Relaxed structures from a DFT study of O on As's site in GaAs (F-43m)

They can include metastable forms and reference structures, such as a clean host or a free molecule. Learned potentials proposed many of the starting structures, and made any amorphous part.

A periodic cell (As107Ga108O, charge -1), relaxed in HSE06:
216
Lattice="0 0 -17.0037 17.0042 0 0 0 -17.0043 0" pbc="T T T"
Ga 5.704 -16.997 -16.996
Ga 14.119 -14.122 -16.983
Ga 11.326 -11.307 -17
Ga 14.147 -2.869 -16.965
As 1.307 -15.742 -15.743
As 1.447 -4.116 -15.721
As 4.23 -1.41 -15.657
As 7.102 -15.578 -15.578
As 12.727 -15.57 -15.57
As 4.216 -12.795 -15.609
As 9.913 -12.735 -15.584
As 15.58 -12.745 -15.583
As 1.416 -9.914 -15.594
As 7.059 -9.929 -15.595
As 12.763 -9.904 -15.587
As 4.242 -7.071 -15.601
As 9.909 -7.096 -15.589
As 15.606 -7.06 -15.596
As 7.087 -4.253 -15.596
As 12.718 -4.269 -15.565
As 9.919 -1.414 -15.583
As 15.484 -1.407 -15.526
Ga 16.995 -14.251 -14.251
Ga 5.653 -14.177 -14.177
Ga 11.32 -14.157 -14.156
Ga 2.82 -11.358 -14.187
Ga 8.486 -11.33 -14.169
Ga 14.177 -11.323 -14.16
Ga 0.006 -8.486 -14.178
Ga 5.648 -8.5 -14.178
Ga 11.339 -8.498 -14.166
Ga 8.499 -5.67 -14.17
Ga 14.174 -5.667 -14.17
Ga 2.823 -5.585 -14.249
Ga 5.643 -2.833 -14.21
Ga 11.322 -2.835 -14.155
Ga 16.999 -2.808 -14.212
Ga 2.786 -0.006 -14.242
Ga 8.507 0 -14.161
Ga 14.119 -16.983 -14.122
As 4.217 -15.608 -12.795
As 1.394 -12.8 -12.801
As 7.07 -12.756 -12.756
As 4.236 -9.931 -12.768
As 9.916 -9.918 -12.754
As 7.078 -7.091 -12.76
As 1.429 -7.039 -12.796
As 4.245 -4.238 -12.768
As 15.603 -4.242 -12.773
As 1.411 -1.414 -12.77
As 7.067 -1.421 -12.771
As 9.913 -15.584 -12.735
As 15.58 -15.583 -12.745
As 12.754 -12.745 -12.745
As 15.597 -9.904 -12.748
As 12.759 -7.082 -12.747
As 9.91 -4.255 -12.741
As 12.724 -1.418 -12.722
Ga 2.82 -14.186 -11.358
Ga 0.005 -11.355 -11.355
Ga 2.827 -8.492 -11.362
Ga 5.641 -0.005 -11.358
Ga 11.326 -17.001 -11.307
Ga 8.486 -14.169 -11.33
Ga 14.177 -14.16 -11.322
Ga 5.655 -11.338 -11.338
Ga 11.335 -11.331 -11.33
Ga 8.501 -8.5 -11.337
Ga 14.179 -8.492 -11.323
Ga 0.007 -5.657 -11.344
Ga 5.661 -5.667 -11.348
Ga 11.346 -5.662 -11.326
Ga 2.824 -2.829 -11.343
Ga 8.49 -2.833 -11.334
Ga 14.186 -2.83 -11.34
Ga 0 -0.003 -11.338
As 1.417 -15.594 -9.915
As 7.06 -15.594 -9.928
As 12.764 -15.587 -9.903
As 4.236 -12.767 -9.932
As 9.916 -12.754 -9.918
As 15.597 -12.749 -9.904
As 1.418 -9.925 -9.927
As 7.083 -9.924 -9.925
As 12.758 -9.914 -9.913
As 4.248 -7.091 -9.932
As 9.925 -7.085 -9.919
As 15.601 -7.072 -9.912
As 7.077 -4.254 -9.919
As 1.418 -4.247 -9.915
As 12.777 -4.248 -9.913
As 4.242 -1.418 -9.92
As 9.919 -1.425 -9.901
As 15.596 -1.417 -9.912
Ga 0.007 -14.179 -8.485
Ga 5.648 -14.177 -8.499
Ga 11.339 -14.167 -8.497
Ga 2.827 -11.361 -8.493
Ga 8.501 -11.337 -8.5
Ga 14.18 -11.324 -8.491
Ga 0.014 -8.49 -8.491
Ga 5.667 -8.508 -8.509
Ga 11.346 -8.494 -8.493
Ga 2.837 -5.677 -8.503
Ga 8.51 -5.665 -8.503
Ga 14.2 -5.647 -8.475
Ga 0.012 -2.825 -8.479
Ga 5.657 -2.84 -8.5
Ga 11.377 -2.826 -8.481
Ga 2.821 -0.017 -8.485
Ga 8.49 -0.001 -8.509
Ga 14.188 -0.002 -8.481
As 4.242 -15.6 -7.072
As 9.911 -15.589 -7.094
As 15.608 -15.596 -7.059
As 7.078 -12.759 -7.091
As 12.759 -12.747 -7.082
As 4.248 -9.93 -7.092
As 9.925 -9.918 -7.085
As 15.601 -9.911 -7.073
As 1.416 -7.061 -7.062
As 7.093 -7.092 -7.093
As 12.773 -7.078 -7.079
As 4.246 -4.261 -7.087
As 9.945 -4.253 -7.089
As 7.09 -1.427 -7.091
As 1.43 -12.794 -7.042
As 15.623 -4.244 -7.045
As 1.429 -1.428 -7.049
As 12.806 -1.424 -7.037
Ga 8.5 -14.17 -5.67
Ga 14.175 -14.171 -5.666
Ga 0.007 -11.344 -5.658
Ga 5.661 -11.348 -5.668
Ga 11.347 -11.327 -5.662
Ga 2.837 -8.503 -5.677
Ga 8.51 -8.503 -5.666
Ga 5.669 -5.681 -5.681
Ga 11.367 -5.657 -5.656
Ga 8.524 -2.838 -5.679
Ga 5.678 -0.011 -5.674
Ga 11.336 0 -5.68
Ga 2.824 -14.248 -5.586
Ga 14.2 -8.475 -5.647
Ga 0.093 -5.576 -5.575
Ga 2.792 -2.925 -5.619
Ga 14.267 -2.814 -5.574
Ga 0.004 -0.018 -5.613
As 7.088 -15.595 -4.254
As 12.722 -15.567 -4.267
As 9.911 -12.742 -4.255
As 7.078 -9.919 -4.254
As 4.247 -7.086 -4.262
As 9.945 -7.089 -4.253
As 7.124 -4.279 -4.279
As 4.299 -1.485 -4.299
As 9.929 -1.418 -4.253
As 4.245 -12.767 -4.239
As 15.603 -12.772 -4.243
As 1.418 -9.915 -4.248
As 12.776 -9.912 -4.248
As 15.622 -7.044 -4.243
As 12.78 -4.232 -4.231
As 1.451 -15.719 -4.116
As 1.308 -4.069 -4.072
As 15.701 -1.412 -4.098
Ga 14.153 -16.969 -2.869
Ga 2.791 -5.618 -2.926
Ga 5.719 -2.868 -2.866
Ga 5.644 -14.21 -2.834
Ga 11.324 -14.157 -2.834
Ga 17.001 -14.212 -2.81
Ga 2.825 -11.342 -2.829
Ga 8.492 -11.334 -2.833
Ga 14.186 -11.341 -2.83
Ga 0.011 -8.48 -2.825
Ga 5.657 -8.499 -2.841
Ga 11.377 -8.481 -2.826
Ga 8.524 -5.679 -2.838
Ga 14.267 -5.574 -2.812
Ga 11.354 -2.819 -2.818
Ga 8.512 -0.003 -2.836
Ga 2.9 -0.273 -2.726
Ga 0.126 -2.016 -2.014
O 2.109 -1.706 -1.706
As 4.299 -4.3 -1.486
As 4.23 -15.657 -1.411
As 9.919 -15.583 -1.415
As 15.487 -15.524 -1.408
As 1.412 -12.768 -1.416
As 7.067 -12.77 -1.422
As 12.724 -12.722 -1.419
As 4.242 -9.918 -1.419
As 9.919 -9.899 -1.425
As 15.596 -9.912 -1.418
As 7.09 -7.091 -1.428
As 1.428 -7.048 -1.431
As 12.806 -7.036 -1.423
As 9.929 -4.253 -1.419
As 15.696 -4.096 -1.406
As 7.098 -1.425 -1.425
As 12.769 -1.406 -1.406
Ga 2.899 -2.726 -0.272
Ga 16.79 -0.206 -0.206
Ga 2.785 -14.243 -0.009
Ga 8.507 -14.162 0
Ga 5.64 -11.358 -0.007
Ga 0 -11.339 -0.003
Ga 2.82 -8.484 -0.018
Ga 8.488 -8.51 -0.002
Ga 14.187 -8.483 -0.001
Ga 5.678 -5.675 -0.011
Ga 11.334 -5.681 0
Ga 0.001 -5.615 -0.018
Ga 8.512 -2.836 -0.003
Ga 11.341 0 0

A periodic cell (As107Ga108O, charge +1), relaxed in HSE06:
216
Lattice="0 0 -17.0037 17.0042 0 0 0 -17.0043 0" pbc="T T T"
Ga 5.7 -16.978 -16.977
Ga 11.333 -17.002 -17.001
Ga 8.514 -14.161 -17
Ga 2.861 -14.139 -16.976
Ga 5.678 -11.325 -17
Ga 2.838 -8.506 -17
Ga 0.03 -5.671 -17.001
Ga 14.168 -2.806 -17.001
As 1.419 -4.138 -15.682
As 15.701 -1.416 -15.683
As 1.464 -15.595 -15.594
As 7.109 -15.569 -15.568
As 12.771 -15.597 -15.597
As 15.601 -12.762 -15.594
As 4.27 -12.729 -15.568
As 9.932 -12.749 -15.585
As 1.419 -9.917 -15.585
As 7.089 -9.905 -15.585
As 12.763 -9.917 -15.59
As 4.242 -7.067 -15.596
As 9.921 -7.075 -15.59
As 15.596 -7.072 -15.59
As 7.077 -4.238 -15.594
As 12.766 -4.242 -15.591
As 4.244 -1.37 -15.594
As 9.921 -1.415 -15.585
Ga 8.513 -17.002 -14.161
Ga 0.004 -14.186 -14.186
Ga 5.681 -14.158 -14.157
Ga 11.351 -14.172 -14.172
Ga 2.838 -11.325 -14.16
Ga 8.509 -11.329 -14.169
Ga 14.177 -11.342 -14.176
Ga 0.006 -8.495 -14.172
Ga 5.667 -8.487 -14.171
Ga 11.337 -8.501 -14.175
Ga 8.497 -5.661 -14.175
Ga 14.175 -5.663 -14.17
Ga 2.833 -5.603 -14.228
Ga 0.001 -2.834 -14.173
Ga 5.653 -2.83 -14.185
Ga 11.344 -2.829 -14.172
Ga 14.236 -0.002 -14.23
Ga 2.861 -16.978 -14.138
As 15.6 -15.594 -12.762
As 1.424 -12.765 -12.765
As 12.761 -12.754 -12.754
As 9.924 -9.914 -12.753
As 15.595 -9.921 -12.761
As 7.085 -7.076 -12.753
As 12.755 -7.083 -12.76
As 1.425 -7.046 -12.79
As 4.244 -4.238 -12.761
As 9.918 -4.243 -12.761
As 15.592 -4.246 -12.756
As 1.423 -1.411 -12.759
As 7.073 -1.41 -12.765
As 12.792 -1.409 -12.79
As 4.27 -15.569 -12.729
As 9.932 -15.585 -12.75
As 7.095 -12.743 -12.743
As 4.253 -9.905 -12.749
Ga 5.677 -17.002 -11.325
Ga 2.837 -14.161 -11.324
Ga 8.509 -14.17 -11.329
Ga 14.177 -14.177 -11.342
Ga 0.005 -11.345 -11.345
Ga 5.669 -11.329 -11.329
Ga 11.339 -11.338 -11.337
Ga 2.832 -8.48 -11.347
Ga 8.501 -8.5 -11.337
Ga 14.17 -8.508 -11.345
Ga 0.005 -5.667 -11.344
Ga 5.662 -5.661 -11.341
Ga 11.331 -5.668 -11.345
Ga 2.833 -2.825 -11.336
Ga 8.494 -2.83 -11.344
Ga 14.172 -2.83 -11.344
Ga 0.01 -0.001 -11.337
Ga 11.358 -0.003 -11.349
As 1.418 -15.585 -9.917
As 7.088 -15.585 -9.906
As 12.762 -15.59 -9.918
As 9.923 -12.752 -9.915
As 15.594 -12.76 -9.921
As 4.253 -12.749 -9.906
As 1.424 -9.926 -9.927
As 7.085 -9.914 -9.915
As 12.755 -9.921 -9.922
As 4.248 -7.075 -9.917
As 9.916 -7.083 -9.922
As 15.59 -7.089 -9.932
As 1.418 -4.249 -9.924
As 7.077 -4.243 -9.921
As 12.748 -4.248 -9.932
As 4.253 -1.415 -9.917
As 9.911 -1.41 -9.927
As 15.589 -1.415 -9.924
Ga 2.837 -17.002 -8.505
Ga 0.005 -14.172 -8.495
Ga 5.666 -14.172 -8.487
Ga 11.337 -14.176 -8.501
Ga 2.832 -11.349 -8.479
Ga 8.501 -11.338 -8.499
Ga 14.17 -11.345 -8.508
Ga 5.663 -8.501 -8.501
Ga 11.33 -8.508 -8.508
Ga 17 -8.517 -8.516
Ga 2.833 -5.658 -8.499
Ga 8.493 -5.669 -8.507
Ga 14.158 -5.68 -8.522
Ga 5.666 -2.829 -8.494
Ga 11.322 -2.839 -8.517
Ga 17.001 -2.838 -8.514
Ga 8.489 -0.003 -8.48
Ga 14.18 -0.001 -8.5
As 4.241 -15.597 -7.067
As 9.92 -15.59 -7.076
As 15.595 -15.59 -7.074
As 7.084 -12.754 -7.077
As 12.754 -12.76 -7.084
As 4.248 -9.917 -7.075
As 9.916 -9.921 -7.083
As 15.589 -9.932 -7.09
As 1.421 -7.1 -7.099
As 7.078 -7.083 -7.084
As 12.747 -7.091 -7.091
As 15.578 -4.26 -7.105
As 4.247 -4.242 -7.072
As 9.906 -4.248 -7.09
As 1.414 -1.419 -7.095
As 12.737 -1.412 -7.101
As 1.425 -12.79 -7.047
As 7.048 -1.409 -7.046
Ga 0.028 -17 -5.672
Ga 8.496 -14.177 -5.661
Ga 14.175 -14.169 -5.663
Ga 0.004 -11.344 -5.666
Ga 5.662 -11.342 -5.661
Ga 11.33 -11.345 -5.668
Ga 2.833 -8.5 -5.657
Ga 8.493 -8.508 -5.668
Ga 14.158 -8.522 -5.68
Ga 5.668 -5.663 -5.663
Ga 11.316 -5.68 -5.68
Ga 16.975 -5.709 -5.708
Ga 14.129 -2.863 -5.709
Ga 2.837 -2.806 -5.67
Ga 8.494 -2.83 -5.666
Ga 11.338 -0.001 -5.658
Ga 2.833 -14.23 -5.603
Ga 5.608 -0.002 -5.602
As 15.578 -7.105 -4.261
As 1.439 -4.293 -4.292
As 12.733 -4.26 -4.261
As 15.544 -1.393 -4.294
As 7.076 -15.594 -4.238
As 12.765 -15.59 -4.244
As 4.244 -12.762 -4.238
As 9.917 -12.76 -4.244
As 15.592 -12.756 -4.247
As 1.418 -9.924 -4.249
As 7.077 -9.921 -4.244
As 12.748 -9.932 -4.249
As 4.247 -7.072 -4.242
As 9.906 -7.089 -4.249
As 7.082 -4.246 -4.246
As 9.914 -1.415 -4.249
As 1.419 -15.682 -4.139
As 4.155 -1.416 -4.137
Ga 16.721 -3.115 -3.117
Ga 14.13 -5.709 -2.864
Ga 14.167 -17 -2.806
Ga 0 -14.175 -2.834
Ga 5.652 -14.186 -2.83
Ga 11.343 -14.172 -2.829
Ga 2.833 -11.338 -2.824
Ga 8.493 -11.345 -2.829
Ga 14.172 -11.344 -2.83
Ga 5.666 -8.495 -2.828
Ga 11.322 -8.517 -2.839
Ga 17.001 -8.514 -2.837
Ga 2.837 -5.671 -2.804
Ga 8.494 -5.667 -2.829
Ga 5.665 -2.834 -2.833
Ga 11.324 -2.838 -2.837
Ga 8.501 -0.001 -2.824
Ga 2.716 -0.118 -2.541
As 15.699 -15.682 -1.415
As 4.243 -15.595 -1.37
As 9.921 -15.585 -1.416
As 1.423 -12.761 -1.411
As 7.073 -12.765 -1.41
As 12.791 -12.79 -1.41
As 4.253 -9.917 -1.415
As 9.911 -9.926 -1.41
As 15.589 -9.924 -1.416
As 1.415 -7.096 -1.419
As 12.739 -7.1 -1.413
As 7.048 -7.046 -1.409
As 15.546 -4.293 -1.395
As 9.915 -4.249 -1.416
As 4.156 -4.138 -1.415
As 7.079 -1.411 -1.411
As 12.743 -1.419 -1.42
O 1.71 -1.127 -1.124
Ga 2.717 -2.543 -0.117
Ga 0.293 -0.118 -0.118
Ga 14.236 -14.229 -0.001
Ga 0.01 -11.338 -0.001
Ga 11.359 -11.349 -0.002
Ga 8.491 -8.48 -0.002
Ga 14.181 -8.5 -0.001
Ga 11.339 -5.658 -0.001
Ga 5.61 -5.603 -0.001
Ga 8.502 -2.825 -0.001

A periodic cell (As107Ga108O, net moment 1 μB), relaxed in HSE06:
216
Lattice="0 0 -17.0037 17.0042 0 0 0 -17.0043 0" pbc="T T T"
Ga 5.69 -16.982 -16.981
Ga 2.857 -14.149 -16.981
As 1.414 -4.145 -15.685
As 15.692 -1.42 -15.687
As 1.453 -15.596 -15.596
As 7.105 -15.572 -15.572
As 12.77 -15.6 -15.6
As 9.93 -12.752 -15.588
As 15.598 -12.765 -15.597
As 4.265 -12.733 -15.572
As 1.417 -9.916 -15.59
As 7.085 -9.908 -15.588
As 12.76 -9.919 -15.593
As 4.238 -7.068 -15.6
As 9.918 -7.078 -15.593
As 15.594 -7.073 -15.596
As 7.073 -4.24 -15.597
As 12.764 -4.244 -15.596
As 4.245 -1.381 -15.593
As 9.922 -1.417 -15.589
Ga 0.005 -14.188 -14.187
Ga 5.677 -14.161 -14.16
Ga 11.351 -14.177 -14.176
Ga 2.834 -11.327 -14.166
Ga 8.507 -11.331 -14.173
Ga 14.176 -11.344 -14.18
Ga 0.001 -8.494 -14.177
Ga 5.662 -8.487 -14.176
Ga 11.336 -8.503 -14.178
Ga 8.495 -5.663 -14.179
Ga 14.172 -5.666 -14.176
Ga 2.824 -5.603 -14.235
Ga 0 -2.833 -14.181
Ga 5.653 -2.829 -14.185
Ga 11.345 -2.833 -14.177
Ga 8.512 0 -14.165
Ga 14.235 -0.01 -14.235
Ga 2.857 -16.982 -14.148
As 9.93 -15.588 -12.752
As 15.597 -15.598 -12.765
As 1.421 -12.765 -12.765
As 12.76 -12.756 -12.756
As 4.25 -9.908 -12.753
As 9.921 -9.917 -12.755
As 15.592 -9.922 -12.763
As 7.082 -7.078 -12.756
As 12.753 -7.085 -12.762
As 1.422 -7.048 -12.791
As 4.241 -4.24 -12.765
As 9.916 -4.246 -12.763
As 15.59 -4.248 -12.761
As 1.421 -1.413 -12.761
As 7.074 -1.412 -12.764
As 12.789 -1.412 -12.791
As 4.266 -15.572 -12.733
As 7.092 -12.746 -12.746
Ga 2.828 -8.482 -11.35
Ga 2.834 -14.166 -11.326
Ga 8.507 -14.173 -11.331
Ga 14.176 -14.181 -11.344
Ga 0.002 -11.346 -11.346
Ga 5.665 -11.331 -11.331
Ga 11.338 -11.34 -11.339
Ga 8.499 -8.501 -11.339
Ga 14.17 -8.508 -11.346
Ga 0.002 -5.666 -11.345
Ga 5.658 -5.663 -11.343
Ga 11.331 -5.669 -11.346
Ga 2.83 -2.828 -11.337
Ga 8.493 -2.832 -11.345
Ga 14.173 -2.832 -11.344
Ga 0.006 -0.004 -11.337
Ga 5.673 0 -11.326
Ga 11.356 -0.007 -11.35
As 1.417 -15.589 -9.916
As 7.086 -15.588 -9.908
As 12.76 -15.593 -9.919
As 4.25 -12.752 -9.908
As 9.921 -12.755 -9.917
As 15.592 -12.763 -9.923
As 1.421 -9.928 -9.929
As 7.083 -9.917 -9.917
As 12.754 -9.923 -9.923
As 4.245 -7.078 -9.92
As 9.915 -7.084 -9.923
As 15.588 -7.091 -9.932
As 12.748 -4.25 -9.931
As 1.415 -4.25 -9.922
As 7.075 -4.246 -9.922
As 4.248 -1.417 -9.916
As 9.91 -1.413 -9.928
As 15.588 -1.419 -9.921
Ga 0.001 -14.177 -8.493
Ga 5.662 -14.177 -8.487
Ga 11.336 -14.179 -8.502
Ga 2.828 -11.35 -8.482
Ga 8.499 -11.34 -8.5
Ga 14.169 -11.347 -8.508
Ga 5.66 -8.503 -8.502
Ga 11.331 -8.507 -8.507
Ga 17.002 -8.515 -8.514
Ga 2.829 -5.663 -8.497
Ga 8.492 -5.669 -8.508
Ga 14.163 -5.676 -8.517
Ga 5.661 -2.833 -8.493
Ga 11.324 -2.837 -8.514
Ga 17.002 -2.837 -8.502
Ga 2.826 -0.008 -8.496
Ga 8.488 -0.007 -8.482
Ga 14.176 -0.005 -8.497
As 4.238 -15.6 -7.068
As 9.919 -15.593 -7.078
As 15.595 -15.596 -7.074
As 7.082 -12.756 -7.078
As 12.753 -12.762 -7.086
As 4.245 -9.919 -7.078
As 9.915 -9.923 -7.084
As 15.588 -9.932 -7.091
As 1.412 -7.095 -7.096
As 7.076 -7.085 -7.085
As 12.747 -7.091 -7.091
As 9.907 -4.25 -7.09
As 15.578 -4.261 -7.099
As 4.242 -4.244 -7.074
As 1.411 -1.422 -7.078
As 12.742 -1.422 -7.096
As 1.422 -12.79 -7.049
As 7.047 -1.412 -7.049
Ga 8.494 -14.181 -5.663
Ga 14.173 -14.177 -5.666
Ga 0.002 -11.345 -5.665
Ga 5.658 -11.344 -5.662
Ga 11.33 -11.347 -5.669
Ga 2.829 -8.497 -5.663
Ga 8.492 -8.508 -5.669
Ga 14.162 -8.518 -5.676
Ga 5.662 -5.666 -5.666
Ga 11.321 -5.676 -5.675
Ga 16.986 -5.685 -5.683
Ga 14.153 -2.853 -5.685
Ga 8.494 -2.832 -5.665
Ga 11.342 -0.005 -5.663
Ga 2.825 -14.235 -5.603
Ga 2.816 -2.84 -5.648
Ga 5.603 -0.01 -5.603
Ga 16.999 -0.018 -5.646
As 1.415 -9.921 -4.25
As 12.747 -9.932 -4.251
As 9.907 -7.091 -4.25
As 15.577 -7.1 -4.261
As 1.388 -4.263 -4.265
As 12.739 -4.261 -4.261
As 15.573 -1.445 -4.265
As 7.073 -15.598 -4.241
As 12.765 -15.596 -4.244
As 4.241 -12.765 -4.24
As 9.915 -12.763 -4.246
As 15.591 -12.761 -4.248
As 7.075 -9.922 -4.246
As 4.242 -7.073 -4.244
As 7.077 -4.248 -4.248
As 9.917 -1.419 -4.25
As 1.416 -15.686 -4.146
As 4.151 -1.42 -4.146
Ga 14.155 -5.685 -2.852
Ga 0.001 -14.184 -2.833
Ga 5.651 -14.188 -2.829
Ga 11.345 -14.177 -2.833
Ga 2.829 -11.338 -2.828
Ga 8.492 -11.346 -2.832
Ga 14.173 -11.345 -2.832
Ga 5.661 -8.494 -2.833
Ga 11.324 -8.515 -2.836
Ga 17.001 -8.502 -2.837
Ga 8.493 -5.666 -2.832
Ga 2.815 -5.646 -2.84
Ga 0.012 -2.822 -2.822
Ga 5.657 -2.833 -2.834
Ga 11.336 -2.837 -2.836
Ga 8.501 -0.004 -2.828
Ga 14.192 -0.018 -2.839
Ga 2.711 -0.126 -2.549
As 15.692 -15.686 -1.417
As 4.242 -15.596 -1.381
As 9.922 -15.589 -1.417
As 1.421 -12.762 -1.413
As 7.073 -12.765 -1.413
As 12.789 -12.79 -1.412
As 4.248 -9.916 -1.417
As 9.909 -9.928 -1.413
As 15.588 -9.921 -1.419
As 1.411 -7.077 -1.423
As 12.742 -7.095 -1.422
As 7.047 -7.048 -1.413
As 15.573 -4.263 -1.446
As 9.916 -4.25 -1.419
As 4.152 -4.145 -1.42
As 7.077 -1.413 -1.413
As 12.76 -1.422 -1.423
O 1.769 -1.071 -1.065
Ga 2.713 -2.551 -0.121
Ga 0.286 -0.126 -0.123
Ga 8.512 -14.166 0
Ga 14.235 -14.235 -0.009
Ga 0.006 -11.338 -0.005
Ga 5.672 -11.327 0
Ga 11.356 -11.35 -0.006
Ga 2.826 -8.496 -0.008
Ga 8.488 -8.482 -0.006
Ga 14.176 -8.497 -0.005
Ga 11.341 -5.663 -0.005
Ga 5.603 -5.603 -0.01
Ga 16.998 -5.646 -0.019
Ga 8.501 -2.828 -0.004
Ga 14.19 -2.84 -0.018
Ga 11.342 -0.008 -0.008
